When TiRuAl2 (space group F-43m) is calculated with PET-MAD-S 1.6 (machine-learned potential) (remark: without LO-TO splitting), the maximum zone-center phonon frequency (no LO-TO splitting) is 368 cm^-1.
We ran DFT-PBEsol on VAs2 (space group C2/m) (remark: without LO-TO splitting) and found that its maximum zone-center phonon frequency (no LO-TO splitting) is 351 cm^-1.